Simulation summary

| compound | system | method | remark | Cl-Si bond length within the adsorbate [Å] | longest Si-H bond length within the adsorbate [Å] |
|---|---|---|---|---|---|
| SiH2Cl2(ads) on C54-TiSi2(111) (Si-term., 5.9 I/nm² preadsorbed) | lateral cell area: 1.36 nm² | rev-vdW-DF2 | the surface itself rearranges; the layer rearranges into a lower form than its reference | 2.06 | 1.49 |